crystal, symmetry, case, observed, theory, calculated VBM–CBM gap [eV]
wurtzite aluminium antimonide, -, (0001)-plane biaxial strain: +0.75%, "unstrained AlSb (sphalerite, F-43m): band gap 1.6 eV (298 K)", HSE06, 1.49
SnCaBr4, C2/m, -, -, r2SCAN+rVV10, 2.77
Ti2ZrN3, P4/nmm, -, -, HSE06, 0.00
SnIn2STe2, P3m1, -, -, AM05, 0.00
SnZrS2Se2, Pm, under 6 GPa pressure, -, r2SCAN, 0.00
CuRu, P4/nmm, -, -, HSE06, 0.00
ordered Hg0.125Zn0.875S, P3m1, -, -, r2SCAN, 1.43
SnPd6Nb, P4/mmm, -, -, r2SCAN+SOC, 0.00
Na2Te5, C2/m, -, -, r2SCAN+SOC, 0.15
zinc titanium nitride, I-42d, -, -, HSE06, 2.75
Hg3SSeTe, Imm2, at the lattice parameters of Cd3SSeTe, -, sX-LDA, 0.00
delafossite CuLaO2, R-3m, "uniaxial [11-20] strain of +3%, laterally clamped", -, r2SCAN, 2.62